At the r2SCAN+rVV10 level, the band of the Si-O stretch of OH bonded to Hf and Si (one mode per cell) at the reacting site after the step O-H* + HfCp(NMe2)3 → O-Hf(NMe2)3* + CpH on hydroxylated α-cristobalite SiO₂(101) (single silanols, 4.9 OH/nm²) (in-plane cell area of 1.6 nm²) (remark: the product may have lower forms) shows an average length of the stretching bonds of 1.653 Å and a longitudinal Cartesian force constant between the bonded atoms of 22.0 eV/Å².